* PbTiO3 in No. 38: HSE06 hybrid DFT theoretical Eg 3.09 eV
* Ti3Sn in No. 223, NM calculation: r2SCAN meta-GGA theoretical Eg 0.00 eV
* orthorhombic ZnSiN2 in Pna21: HSE06 hybrid DFT theoretical Eg 4.86 eV
* ScAlBr6 in P312: HSE06 hybrid DFT theoretical Eg 4.08 eV
* Cu8P in No. 63: r2SCAN meta-GGA theoretical Eg 0.00 eV
* CsLiCl2 in P4/nmm: HSE06 hybrid DFT theoretical Eg 6.49 eV
* Rb2SiAs2F12 in No. 148: HSE06 hybrid DFT theoretical Eg 7.75 eV
* half-Heusler ZrIrAs: HSE06 hybrid DFT theoretical Eg 1.13 eV
* KCuMnSe2 in No. 119: r2SCAN+rVV10 theoretical Eg 1.81 eV
* Li2CaSiO4 in No. 8: DD-r2SCANH theoretical Eg 9.00 eV
* Hf2SiO6 in No. 44: HSE06 hybrid DFT theoretical Eg 5.22 eV
* Sr3O2(CN2) in P-3m1: HSE06 hybrid DFT theoretical Eg 4.64 eV
* LaScS3 in No. 62: HSE06 hybrid DFT theoretical Eg 2.79 eV
* ordered Rb0.5Li0.5CuCl2 in No. 23: DD-r2SCANH with spin-orbit coupling theoretical Eg 5.36 eV
* NbS2Cl2 in C2/m: HSE06 hybrid DFT theoretical Eg 2.31 eV; vs experiment: band gap = 1.89 eV (single crystal, 298 K, indirect, optical absorption)
* NaBaCd4As4 in No. 10: r2SCAN meta-GGA theoretical Eg 0.00 eV
* Cs2PtP2 in No. 63: DD-r2SCANH with spin-orbit coupling theoretical Eg 1.91 eV
* NaBaAlH6 in F-43m: DD-r2SCANH with spin-orbit coupling theoretical Eg 4.99 eV
* BiVO4 in No. 31: DD-r2SCANH with spin-orbit coupling theoretical Eg 4.05 eV
* Sn2WO5 in No. 12: r2SCAN meta-GGA theoretical Eg 2.45 eV
* K2InBrCl2 in No. 71: HSE06 hybrid DFT theoretical Eg 3.52 eV
* SnF2 in No. 136: HSE06 hybrid DFT theoretical Eg 3.51 eV
* CuInBr4 in No. 112: HSE06 hybrid DFT theoretical Eg 2.57 eV
* HgAuF5 in No. 2: HSE06 hybrid DFT theoretical Eg 3.27 eV
* Rb4AgAu3 in No. 229: HSE06 hybrid DFT theoretical Eg 0.00 eV
* Rb4CdSb2 in R-3m: HSE06 hybrid DFT theoretical Eg 1.31 eV
* Ba3O2(O2) in No. 139: HSE06 hybrid DFT theoretical Eg 2.72 eV
* NaAuS2 in No. 12: HSE06 hybrid DFT theoretical Eg 1.19 eV
* Sr6Si2C in I4/m: r2SCAN meta-GGA theoretical Eg 0.00 eV
* Na2AuSbTe4 in No. 121: HSE06 hybrid DFT theoretical Eg 0.00 eV
* Li4CdAs2 in R3m: r2SCAN+rVV10 theoretical Eg 0.94 eV
* ordered Sn0.5Ge0.5Te in No. 11: HSE06 hybrid DFT theoretical Eg 0.51 eV